Simulation summary

compound	system	functional	remark	result
polar Pca2₁ phase of ZrO2 with 3.12 cat.% Sr and compensating vacancies on 1.56% of O sites	(111) layer, -3% biaxial strain, one quasi-random Zr31SrO63 structure, lowest polarization-inversion path found with no constraint on the path, 32 formula units	DFT (LDA)	not checked against measurements; the path passes a structure below both polar states	switching barrier Eb 19.1 meV per formula unit
ThCr2Si2-type Pd2SrSb2	DFT-r2SCAN optimised crystal structure	DFT-HSE06	-	ρ₀λ product along a (constant mean free path approximation) 18.3 ×10⁻¹⁶ Ω m²; product of bulk resistivity and electron mean free path for current along c, with constant mean free path 11.8 ×10⁻¹⁶ Ω m²; product of bulk resistivity and electron mean free path ρ0λ (constant λ, conductivity averaged over directions) 15.4 ×10⁻¹⁶ Ω m²
gaseous GaH3(AsH3)	name: (arsine)trihydridogallium	ωB97M-V//ωB97X-D3(BJ)	-	proportion of H 1s character in the vertically ionised molecular orbital 66 %; proportion of Ga 4p character in the vertically ionised molecular orbital 27 %; residual weight of the vertically ionized orbital after projecting out the occupied free-atom shells 4 %; hole-orbital RMS radius (vertical ionisation) 1.7 angstrom
reaction of the silicon oxynitride model cluster Si(NHSiH3)(OSiH3)(OH)-NHSiH3 with aqueous OH⁻ to break the Si–N bond	explicit solvation by 3 further H2O, 1 mol dm⁻³ etchant, by an associative mechanism	r2SCAN-D4/SMD//B3LYP-D4	this method missed its lab check	relative Gibbs energy of the pre-reactive complex (25 °C, separated reactants as zero) -4.3 kJ mol⁻¹; activation free energy from the separated reactants to the first transition state (Si–O bond formation) at 25 °C 35.3 kJ mol⁻¹; ΔG for forming the first intermediate, an adduct, from the separate reactants at 25 °C 2.7 kJ mol⁻¹; ΔG‡(TS2, H transfer) measured from the separated reactants at 25 °C 27.2 kJ mol⁻¹; second-intermediate free energy referenced to the free reactants (adduct, 25 °C) 24.4 kJ mol⁻¹; Gibbs free energy change from the separated reactants to the product complex at 25 °C -46.1 kJ mol⁻¹
GaP (gallium phosphide)	interstitial iron atom (Fe_{i})	r2SCAN with HSE06 band edges	a lower state may be missing	zero-phonon line for hole capture in charge state 0 1.37 eV; reorganization energy for hole capture by the q = 0 defect 0.45 eV; emission FWHM at 300 K for hole capture in charge state 0 0.36 eV
gas-phase reaction Al(NHMe)3 → AlH(NHMe)2 + HN=CH2	-	transition-state theory on ωB97M-V//PBE0-D3(BJ)	not checked against measurements	log10 of the first-order rate coefficient at the high-pressure limit, in s⁻¹, at 200 °C -8.2; log10 of the first-order rate coefficient at the high-pressure limit, in s⁻¹, at 300 °C -4.5; log10 of the first-order rate coefficient at the high-pressure limit, in s⁻¹, at 400 °C -1.9
Ce:HfO2 in the non-polar Pbcn phase, 6.25% Ce on cation sites	in-plane lattice fixed to the polar phase's (001) plane at 0% biaxial strain, most stable orientation of this phase, one Hf30Ce2O64 special quasirandom structure	DFT-r2SCAN	not checked against measurements	relative energy (polar Pca2_1 film = 0) 39.9 meV per formula unit
pristine copper (111) substrate	C atom (bonded to H and 2 N) of intact adsorbed imidazole, coverage 1.14 × 10¹⁴ cm⁻²	RPBE ΔSCF on r2SCAN+rVV10 geometries	not checked against measurements	core-level C 1s binding-energy shift (relative to C bonded to H and 2 N in gaseous imidazole, after adding the adsorbate-free surface's work function) -0.82 eV
Mn + Ru system (two neutral atoms in free space)	interaction energy as a fraction of the bare internuclear repulsion, lowest state identified	scalar-relativistic r2SCAN	not checked against measurements	screening function at r = 0.25 Å 0.176; screening function at r = 0.3 Å 0.137; screening function at r = 0.35 Å 0.107; screening function at r = 0.4 Å 0.0853; screening function at r = 0.45 Å 0.0686; screening function at r = 0.5 Å 0.0559
the gas-phase reaction Zn(NMe2)2 + NH3 → Zn(NH2)(NMe2) + HNMe2	-	CCSD(T)//PBE0-D3(BJ)	not checked against measurements; the barrier from the reactants' complex may be much higher	one-step enthalpic barrier at 298 K, measured from the isolated reactants -2.1 kJ mol⁻¹
pristine cobalt (0001) substrate	O atom (bonded to C, and to 3 Co of the surface) of intact adsorbed MeCHO, coverage 1.19 × 10¹⁴ cm⁻²	PBEsol ΔSCF on r2SCAN+rVV10 geometries	not checked against measurements	core-level O 1s binding-energy shift (relative to O bonded to C in gaseous MeCHO, after adding the adsorbate-free surface's work function) -1.82 eV
CH3 on Ni-terminated δ-Ni2Si(100), indexed with b < a < c	-	detailed balance with unit sticking on RPBE//rev-vdW-DF2	the same calculation in rev-vdW-DF2 missed its lab check on binding energies	log10(kd/s⁻¹) for desorption at 200 °C 0.4; log10(kd/s⁻¹) for desorption at 300 °C 3.2; log10(kd/s⁻¹) for desorption at 400 °C 5.2
HfO2(-111) (monoclinic, hydroxylated, 2.3 terminal OH nm⁻² + 2.3 bridging OH nm⁻²)	surface Hf atom (bonded to 6 O, and to N of the adsorbate; 1.8 Å below the adsorbate-free surface's top heavy atom) beside intact adsorbed HNMe2, coverage 0.76 × 10¹⁴ cm⁻²	r2SCAN ΔSCF on r2SCAN+rVV10 geometries	its lab check passed, but had no case like this; less sure for a transition metal in a compound	hafnium 4f7/2 core-electron binding energy shift (ΔCEBE) from the same level in the substrate 0.13 eV; initial-state component of the Hf 4f7/2 binding energy shift with respect to the substrate line 0.10 eV; final-state component of the Hf 4f7/2 CLS (referenced to the substrate line) 0.03 eV
Si	substitutional cadmium atom (Cd_{Si})	DFT-HSE06	-	highest stable defect charge state 1 e
Si-doped antipolar orthorhombic Pbca Hf0.5Zr0.5O2 with 6.25% of the cation sites occupied by Si	in-plane lattice fixed to the polar phase's (001) plane at +1% biaxial strain, most stable orientation of this phase, one Hf15Zr15Si2O64 special quasirandom structure	r2SCAN+rVV10	not checked against measurements	calculated Eg (counting any defect levels) 4.13 eV
the gas-phase reaction P(iBu)3 → PH(iBu)2 + Me2C=CH2	-	transition-state theory on ωB97M-V//PBE0-D3(BJ)	not checked against measurements	log10 of the first-order rate coefficient at the high-pressure limit, in s⁻¹, at 200 °C -21.4; log10 of the first-order rate coefficient at the high-pressure limit, in s⁻¹, at 300 °C -15.3; log10 of the first-order rate coefficient at the high-pressure limit, in s⁻¹, at 400 °C -10.9